* F in place of one Ru atom in the top plane of the Ru(10-11) surface, F relaxes off the site: rev-vdW-DF2 vertical offset of F above the highest atoms of the clean substrate 1.42 Å, shift of F from its lattice site 2.31 Å, d_min(F–Ru) 2.09 Å, net Bader charge of F -0.62 e, maximal displacement magnitude among host atoms 0.08 Å
* Si₃Ge:Tl (P-4m2, [Tl] = 7.5×10²⁰ cm⁻³, 6.25% of Ge sites), ordered alloy, periodic array of neutral dopants, at the undoped r2SCAN lattice, no spin-orbit coupling: r²SCAN (remark: not checked against measurements) doping-induced shift of the lowest VBM-derived level -0.809 eV, spectral weight of the lowest sublevel of the split valence band edge 11 %, doping shift ΔEv of the second-lowest-energy component of the split VB edge 0.187 eV, SW of the 2nd-lowest VBM sublevel 87 %
* glassy In₂O₃, O atom (bonded to 4 In at 2.11 to 2.30 Å), defect-free, quenched sample 5: HSE06 on r2SCAN geometries (remark: such values missed their lab check; a learned potential made the glass) C_Q (e²qQ/h) of ¹⁷O 2.35 MHz
* amorphous Ga-Zn-O with Ga:Zn = 1:5, Zn atom (bonded to 4 O; 3.90 Å from the defect) at an O vacancy holding two H (charge +2; as one H on metal and a hydroxyl; the missing O was bonded to 4 Zn; nearest metals Zn at 1.9 Å, Zn at 1.9 Å, Zn at 2.3 Å, Zn at 2.9 Å and Zn at 3.1 Å): r²SCAN (remark: such values missed their lab check; a learned potential made the glass) ⁶⁷Zn quadrupole coupling C_Q (eQV_zz/h) -42.3 MHz, asymmetry parameter of the nuclear quadrupole interaction 0.40
* wurtzite aluminum nitride, cadmium at the aluminum position, charge +1, spin 1, about C1 symmetry, nucleus: Al with 4 N at 1.88 to 1.89 Å, 3.81 Å from the atom with the most spin: PBEsol on HSE06 geometries ²⁷Al quadrupolar coupling constant -2.72 MHz, Voronoi spin population of the atom 0.006 electrons
* 3C-silicon carbide [F4̄3m], tungsten at the silicon position, 3C polytype, charge 0, spin 1, about Td symmetry, nucleus: C with 4 Si at 1.89 Å, 3.61 Å from the atom with the most spin, mean of 12 alike: DD-PBE0 on HSE06 geometries isotropic HFCC for ¹³C -0.23 MHz, ¹³C anisotropic hyperfine parameter b (A∥ = a + 2b) 0.36 MHz, Voronoi spin population of the atom 0.002 electrons
* wurtzite gallium(III) nitride [P6₃mc], complex of cadmium at the gallium position and silicon at the gallium position, charge 0, C1 symmetry, local vibrational mode: the 2nd highest of 10 found about its light atoms, mainly a stretch of N-Si: RPBE at r2SCAN's lattice (remark: the defect has a further local mode, which wasn't calculated; may lie within the host's longitudinal optical band) ν_harm 777 1/cm
* MoN [Pnma], O migration by the interstitial mechanism, at rest O takes a site of N and pushes that atom out, in the fastest direction, along [010], under 1 bar each of H2O and H2, as if the solution stayed dilute and no compound formed: PBEsol + harmonic transition-state theory on rescaled r2SCAN geometries and vibrations (remark: not checked against measurements; the defect's cell may have distorted, which slightly raises its energy; the lowest interstitial has a host atom off its site, which may take a high barrier to reach; in the undisturbed crystal it would dissolve less, bind to vacancies much more strongly and perhaps move faster; the small cell strains the saddle, raising its energy; one saddle of the network is mostly a move of host atoms, with an assumed prefactor; one hop wasn't confirmed by a DFT saddle, so a barrier may be higher; a lower path may have been missed; reaching this path from the most stable site may cost more) log10 P (permeability in atoms/m/s, T = 100 °C) -65.8, log10 P (permeability in atoms/m/s, T = 400 °C) -27.6, log10 P (permeability in atoms/m/s, T = 800 °C) -9.8
* SiH₃SiH₂SiH₂ on δ-Ni₂Si(100) in the b < a < c setting, Ni-terminated, precovered with Si (13.4 nm⁻²), 1.05 nm² cell: optB88-vdW//rev-vdW-DF2 (remark: the same calculation in rev-vdW-DF2 missed its lab check on clean surfaces; the surface itself rearranges) formation energy referenced to gas-phase SiH₄ and H₂ -1.12 eV
* hexagonal lanthana, complex of silicon at the lanthanum position and zirconium at the lanthanum position, charge +2, atom: Si with 4 O at 1.63 to 1.68 Å, part of the defect: r2SCAN ΔSCF (remark: such values missed their lab check; the frozen core may make Si's shifts 10 to 20% too large) Si 2p binding energy minus that of silicon substituting for lanthanum in charge state +1 0.04 eV, initial-state contribution to the Si 2p core-level shift relative to substitutional Si on the La site in charge state +1 0.04 eV, core-hole screening contribution to the Si 2p binding-energy shift with respect to substitutional Si_La with charge +1 0.00 eV
* GaN with Si₃N₄ films on its polar faces, N atom (bonded to 3 Si at 1.75 to 1.86 Å; 3.3 Å from the defect's centre; 2.8 Å into the amorphous Si3N4 from the interface at the N face (000-1) of GaN) at interstitial H (charge +1; 0.2 Å into the amorphous Si3N4 from the interface at the N face (000-1) of GaN) in a stack: HSE06 ΔSCF (remark: atoms' shifts narrowly missed their lab check; one small model of the interface) defect-induced shift in the N 1s binding energy of the same atom 0.32 eV
* Si substituting for Ni at the coincidence interface of Pnma NiSi(010) with Ta-terminated WC-type TaN(0001), one antisite atom per 1.42 nm², matched at 5:19 surface cells, rotated by 7.4°, TaN strained by 3.5% and -3%: RPBE (remark: the same calculation in r2SCAN missed its lab check; an idealized interface, with no sites tried inside the TaN; the conductor would break within itself first) antisite-induced change in W_sep per atom, Rice–Wang thermodynamic model, antisite on the TaN fracture surface (negative if embrittling) -0.30 eV
* near-interface Ge dangling bond backed by three Ge, SiO₂ on Ge(001), 0.7 Å into the Ge from interface 1: HSE06 (remark: one site in one model; one charge is only metastable; this method failed its lab check on Si and SiC) vertical transition level relative to the Ge valence band maximum, q = +1 → 0 -0.07 eV, relaxation energy after the vertical transition from charge +1 to 0 0.36 eV, ΔQ between the relaxed geometries of charge states +1 and 0 4.5 amu^½ Å
* S at the O site near the interface of a-HfO₂ on ML WS₂, 3.0 Å into the amorphous HfO2 from interface 1, at a site bonded to 3 Hf: HSE06+D3(BJ) (remark: one site in one model) net spin polarization N↑ − N↓ in charge state +3 1 μB, distance from the S atom to its nearest bonded neighbor, O, in the +3 charge state 1.554 Å, partial charge of the sulfur atom from intrinsic atomic orbitals, charge state +3 0.55 e, max. Hirshfeld spin per atom (S, q = +3) 0.58 μB
* GaSb [F-43m], in tension along [210], other stresses relaxed: r²SCAN lateral strain in the [001] direction at 1% elongation -0.4 %, lateral strain in the [001] direction at 2.5% elongation -0.9 %, lateral strain in the [001] direction at 5% elongation -1.8 %, lateral strain in the [001] direction at 7.5% elongation -2.8 %, lateral strain in the [001] direction at 10% elongation -3.8 %, lateral strain in the [001] direction at 12.5% elongation -4.9 %
* initially bare amorphous-phase InGaZnO₄ with 7.7 × 10¹⁴ S atoms/cm² incorporated in place of O, reaction O(surface) + H2S(g) → S(surface) + H2O(g), 1.16 nm² cell: HSE06//r2SCAN+rVV10 (remark: not checked against measurements; a rebuilt layer, which a real surface needn't reach; one patch of a glass that a learned potential made; the slab may be too thin) ΔEr averaged over coverage from 0 to this value -1.05 eV, ΔEr averaged over the coverage interval starting at 6.0 nm⁻² and ending at this coverage -0.86 eV
* Pb(C₂O₄)₂²⁻ (aq), distorted pyramidal, with the ion at the apex, singlet, ligand bound by 4 carboxyl O; ligand, in any protonation state: oxalate: B3LYP-D4/C-PCM with no outer waters ZPE 131.7 kJ mol⁻¹, Pb coordination number 4
* CF₂C(O)O(ads) → CFC(O)O(ads) + F(ads) on the Ir(100) surface: r2SCAN+rVV10//rev-vdW-DF2 (remark: the same calculation in rev-vdW-DF2 missed its lab check) Ea from the adsorbed reactant 0.79 eV
* the second transition state in the aqueous cleavage of the Si-N bond of SiF3-N(SiH3)2 (a cluster model of silicon nitride) by H3PO4, 4 further explicit waters, etchant at 1 mol/L, associative path; at this point: H transfer: B3LYP-D4/C-PCM Si–N distance to the leaving group 1.814 Å, modulus of the imaginary frequency ωi 996 1/cm
* second transition state in the aqueous oxidation of the Si-Si bond of SiF3-SiH2CH3 (a cluster model of carbon-doped silicon) by HO2⁻, 3 further explicit waters, etchant at 1 mol/L, multistep oxidation; at this point: Si-O forms, Si-Si breaks and O-O breaks: B3LYP-D4/C-PCM d(Si–Si) for the bond to the leaving group 2.439 Å, modulus of the imaginary frequency ωi 405 1/cm
* Mg_Ni at the (011) twin boundary of MnP-type NiSi, substituting on the most open Ni site, one solute atom per 0.66 nm²: r²SCAN (remark: not checked against measurements) segregation energy relative to a substitutional site in bulk NiSi (negative = favorable segregation) -0.84 eV
* amorphous HfO₂ on an amorphous InGaZn₄O₇ substrate, Hf atom (bonded to 7 O at 2.00 to 2.31 Å; 2.4 Å from the defect's centre; 1.4 Å into the amorphous HfO2 from the interface) at an O vacancy with added 2 H (charge +4; 0.5 Å into the amorphous InGaZn4O7 from the interface) in a stack: HSE06 ΔSCF (remark: atoms' shifts narrowly missed their lab check; one small model of the interface; includes a wider rearrangement of the stack; an unsure alignment; atoms move off their sites; the passivant doesn't stay bonded at the defect; the defect has rebonded away from its first site; the frozen core made Hf's shifts 21% too large in test molecules) defect-induced shift in the Hf 4f binding energy of the same atom 0.66 eV
* amorphous In-Ga-Zn-O (In:Ga:Zn = 3:2:1), O atom (bonded to 1 Ga and 2 Zn; 3.36 Å from the defect) at an O vacancy (charge 0; the missing O was bonded to 1 In and 2 Ga; nearest metals In at 1.7 Å, Ga at 1.8 Å, Ga at 2.6 Å, Ga at 3.1 Å and In at 3.8 Å): r²SCAN (remark: not checked against measurements; a learned potential made the glass; with the core hole its sign may differ) initial-state oxygen 1s core-electron binding energy minus its mean value in the film without defects -0.42 eV, initial-state oxygen 1s core-electron binding energy minus that of the same atom without the defect -0.25 eV
* reaction Ru(tmm)(CO)3* → Ru(tmm)(CO)2* + CO* on Al-terminated RuAl(100) precovered with 3.1 CH3CH(CH2)CH3 per nm², 1.61 nm² cell, tmm: trimethylenemethane: r2SCAN+rVV10//rev-vdW-DF2 (remark: the same calculation in rev-vdW-DF2 missed its lab check on clean surfaces' barriers; any barrier to entering the layer is left out) apparent activation energy relative to the gas-phase reactant -0.77 eV
* amorphous In-Ga-Zn-O (In:Ga:Zn = 2:1:2), Ga atom (bonded to 5 O; 3.89 Å from the defect) at interstitial H (charge +1; as a hydroxyl; nearest metals Ga at 2.4 Å, Zn at 2.4 Å, Ga at 2.9 Å, Zn at 3.0 Å and In at 3.3 Å): HSE06 on r2SCAN geometries (remark: such values missed their lab check; a learned potential made the glass) ⁷¹Ga NMR quadrupolar coupling parameter C_Q -18.8 MHz
* ScBr₃ + CH₃C(O)OH → Sc(CH₃C(O)O)Br₂ + HBr (protonolysis, gas phase): PW6B95-D3(BJ)//ωB97X-D3(BJ) (remark: the same calculation in ωB97M-V missed its lab check on transition metals' reaction enthalpies) enthalpy change of the reaction at 298 K -65.6 kJ mol⁻¹
* fluorinated monoclinic HfO₂(1̄11) surface with 18.3 F atoms per nm², one impact of a neutral 25 eV Ar atom, incident at 55° from the normal, on a line that passes 1.61 Å from F 1.2 Å above the top and 1.79 Å from F 0.3 Å above the top, slab at 0 K, depths below the host's highest atom, negative above it: r2SCAN molecular dynamics (remark: one trajectory, not a mean) ΔPE at 178 fs 8.39 eV
* the aqueous cleavage of the Si-Si bond of SiH(SiH3)2-SiH3 (a cluster model of silicon) by F⁻, 6 further explicit waters, etchant at 1 mol/L, direct path with no adduct: LC-ωPBE-D3(BJ)/SMD//B3LYP-D4 (remark: this method missed its lab check) Gibbs free energy barrier at 25 °C (largest rise from the reactants or any preceding minimum) 133.3 kJ mol⁻¹, log₁₀(k_TST/s⁻¹) per bond (25 °C, [etchant] = 1 M) -10.6
* tetragonal (P42/nmc) ZrO2 with La on 3.12% of the cation sites, Sc on 3.12% of the cation sites and compensating vacancies on 1.56% of the O sites, stress-free, one quasi-random Zr30LaScO63 cell: r²SCAN (remark: not checked against measurements; the tetragonal cell is distorted, and is tetragonal only on average) average high-frequency dielectric constant ε∞ 5.00
* monoclinic zirconium dioxide, complex of scandium at the zirconium position and silicon at the zirconium position, charge -1, C1 symmetry, local vibrational mode: the 3rd highest of 3, mainly a stretch of O-Si: RPBE at r2SCAN's lattice (remark: its lab check passed, but had no case like this) ν_harm 824 1/cm
* cubic GaAs (gallium(III) arsenide) [F4̄3m], Te_As at the Ga core of the vacancy-type Frank partial, Burgers vector 1/3⟨111⟩, line along ⟨110⟩, fault plane (111), lowest core structure found, one defect per 16.0 Å of line: r²SCAN Te nearest-neighbour distance at the dislocation core (q = +1) 2.75 Å, Loewdin partial charge of the tellurium atom at the dislocation core, for overall defect charge +1 0.20 e, lowest-energy site to core center distance (q = +1) 5.4 Å, Voronoi excess volume, before segregation, of its most favourable core site at charge +1 14.7 %
* Si2N2O [Cmc21], C on N's site next to N on O's site, charge -1, spin 1/2, about C1 symmetry, nucleus: N with 3 Si at 1.72 to 1.73 Å, 2.87 Å from the atom with the most spin: HSE06 isotropic ¹⁴N hfcc 5.76 MHz, axial part b of the ¹⁴N hyperfine interaction (A∥ = a_iso + 2b) 1.13 MHz, ¹⁴N quadrupole coupling constant e²qQ/h -2.24 MHz, nuclear quadrupole coupling asymmetry η 0.07, Voronoi spin population of the atom 0.020 electrons, s contribution to the site's PAW-sphere spin magnetisation 0.002 electrons